SrPbSb₂O₄Cl₂ (space group Amm2)
functional: MACE-MPA-0+D3(BJ) (machine-learned potential)
lowest Γ-point phonon frequency excluding acoustic modes (imaginary reported as negative): 71.88 cm^-1

VPd₂Pt (space group P4/mmm)
functional: DFT-HSE06
average volume per atom: 14.7 Å³ per atom